L12 Ni3Mn(111) surface in Pm-3m, no. 221, 6.1 Å thick
functional: PBEsol
surface energy: 2.45 J/m2

titanium antimonide (TiSb2) in I4/mcm, no. 140, (101) surface plane, 6.6 Å thick
functional: r2SCAN
remark: doubtful: it includes the strain energy of another functional's geometry
surface energy: 0.94 J/m2

FeTeS(010) surface in Pmn2_1, no. 31, 14.6 Å thick
functional: PBEsol
remark: doubtful: it includes the strain energy of another functional's geometry
surface energy: 1.66 J/m2

MnP-type PtGe in Pnma, (100) surface, 11.5 Å film
functional: PBE
remark: doubtful: it includes the strain energy of another functional's geometry
surface energy: 1.17 J/m2

monoclinic HfO2(010) surface, 10.3 Å thick
functional: PBE
remark: doubtful: it includes the strain energy of another functional's geometry
surface energy: 2.68 J/m2

Rb2SbCl6 in Fm-3m, (111) surface, 11.7 Å film
functional: r2SCAN+rVV10
surface energy: 0.16 J/m2

ordered AlAs0.25Sb0.75(11-20) surface in R3m, no. 160, 8.5 Å thick
functional: PBE+D3(BJ)
remark: doubtful: it includes the strain energy of another functional's geometry
surface energy: 0.73 J/m2

hafnium tantalum niobium carbide (HfTaNbC3) in Imm2, no. 44, (100) surface plane, 9.5 Å thick
functional: PBEsol
surface energy: 3.66 J/m2

CuInSSe(010) surface in Cc, no. 9, 8.1 Å thick
functional: PET-OMat-S (machine-learned potential)
surface energy: 0.34 J/m2

rutile TiO2(001) surface, 8.9 Å thick
functional: WC
remark: doubtful: it includes the strain energy of another functional's geometry
surface energy: 1.25 J/m2
experiment: TiO2 (rutile, P42/mnm): mean surface energy 2.2 J/m² (anhydrous surface)

molybdenum chromium nitride (Mo3CrN4) in P-3m1, no. 164, (10-10) surface plane, 7.4 Å thick
functional: PBE
remark: doubtful
surface energy: 1.99 J/m2

ordered Ga0.5Al0.5P(010) surface in Pmc2_1, no. 26, 20.2 Å thick
functional: PET-OMat-S (machine-learned potential)
surface energy: 0.63 J/m2

Ga2BAs3(100) surface in Imm2, no. 44, 3.8 Å thick
functional: revPBE+D3(BJ)
remark: doubtful: it includes the strain energy of another functional's geometry
surface energy: 0.84 J/m2

wurtzite BN(11-20) surface, 6.4 Å thick
functional: PBEsol
remark: doubtful: it includes the strain energy of another functional's geometry
surface energy: 2.54 J/m2

pyrite-type PdSb2(111) surface, 7.5 Å thick
functional: PET-OMat-S (machine-learned potential)
surface energy: 0.74 J/m2

hexagonal close-packed Pb(0001) surface, 8.8 Å thick
functional: PBE
remark: doubtful: it includes the strain energy of another functional's geometry
surface energy: 0.39 J/m2
experiment: Pb (Fm-3m): mean surface energy 0.62 J/m² (high temperature, printed temperature unit doubtful)